Computed values

Crystal; Symmetry; Case; lab value; Theory; Remark; Result
SnSi2CGe2; Imm2; (100) facet, film thickness 5.4 Å; -; DFT-PBEsol; -; "mean nearest-neighbour (NN) spacing 2.169 angstrom; slab thickness between the outermost nuclei 4.813 angstrom; separation of the closest pair of atoms 1.416 angstrom"
BaTiO3; Cmm2; nitrogen incorporated on the oxygen sublattice (6-fold site), +2.4% biaxial strain in the (110) plane, 1/18 doping; undoped BaTiO3 (perovskite, P4mm): band gap 3.22 eV; HSE03; doubtful; calculated maximum gap around the Fermi energy 2.124 eV
RuPdGe2; P21; (100) facet, film thickness 4.9 Å; -; DFT-PBEsol; -; ionisation energy 4.65 eV
CdCuSe2; R3m; (11-20) facet, film thickness 4.0 Å; -; DFT-PBEsol; -; D(E) averaged from about 0.2 eV below to about 0.2 eV above E_F 0.812 states/eV per atom
zinc-blende AlAs; -; neutral antisite aluminum on the arsenic sublattice, 32-site supercell; -; DFT-PBE; -; "average displacement of first-nearest-neighbor atoms away from the defect site 0.097 angstrom; maximum atomic displacement in the host lattice 0.097 angstrom"
InGaScAlO6; R3; -; -; SevenNet-l3i5 (machine-learned potential); -; bulk elastic modulus 184 GPa
AuGaAl; I-4m2; biaxially strained by +4.5% in the (001) plane; -; SCAN; -; D(E) averaged from about 0.4 eV below to about 0.4 eV above E_F 0.276 states/eV per atom
YNaOS; P3m1; (11-20) facet, film thickness 6.4 Å; -; HSE06@PBE; -; EA 1.85 eV
BiSbSeTe2; -; sheet; -; DFT-PBE; doubtful; EA 4.57 eV
Li2FeCl4; Cmmm; neutral missing lithium atom, 28-site supercell; -; DFT-PBEsol; doubtful; "D(E) averaged from about 0.4 eV below to about 0.4 eV above E_F 0.349 states/eV per atom; degree of spin polarisation around E_F -99.54 %"
CdZnSSe; P3m1; neutral Se vacancy, 36-atom cell, from the pure elements; -; revPBE; doubtful: it includes the strain energy of another functional's geometry; defect formation energy 2.59 eV
Zn3S2Se; P3m1; (11-20) facet, film thickness 3.9 Å; -; DFT-PBE; doubtful: it includes the strain energy of another functional's geometry; γ_surf 0.27 J/m2
TiVGe4; F222; (110) facet, film thickness 4.3 Å; -; DFT (LDA); -; WF 4.66 eV
ordered GaP0.5As0.5; P3m1; cadmium incorporated on the gallium sublattice (site 1 of 6), 1 out of 18; -; DFT-PBEsol; -; "a-axis lattice constant 3.910 angstrom; cell parameter along the c axis 19.53 angstrom; average distance from the impurity site to the 4 nearest atoms 2.556 angstrom; ΔV_atom/V_atom 0.940 %"
Hf2ZrSeS5; -; isolated sheet; -; hybrid DFT (HSE06); doubtful: it includes the strain energy of another functional's geometry; ΔE_mix vs. isostructural 2D Hf3SeS5 and 2D Zr3SeS5 0.420 meV/atom
GeBiSbSe4; -; magnesium incorporated on the antimony sublattice in a sheet, 1 out of 4; -; DFT-PBEsol; doubtful; "net magnetic moment of the simulation cell (spin only) 0.340 μ_B; maximum atom-resolved spin moment 0.025 μ_B"